Simulation summary

Q: What does r2SCAN on HSE06 geometries give for a nearest-neighbor Ni(i)–Se(Si) pair in c-elemental silicon (charge +1, spin 1/2, about Cs symmetry, nucleus: Si with 3 Si at 2.33 to 2.35 Å and 1 Se at 2.46 Å, 4.14 Å from the atom with the most spin) (remark: probably depends on the cell's size)?
A: The net spin within the atom's Voronoi cell is 0.099 electrons.

Q: What does r2SCAN on HSE06 geometries give for a nearest-neighbor Zr(Hf)–Ti(Hf) pair in ferroelectric orthorhombic hafnium dioxide (charge -1, spin 1/2, about C1 symmetry, nucleus: Zr with 7 O at 2.04 to 2.30 Å, part of the defect, 3.73 Å from the atom with the most spin) (remark: the electron may be partly the host's own)?
A: The net spin within the atom's Voronoi cell is 0.010 electrons.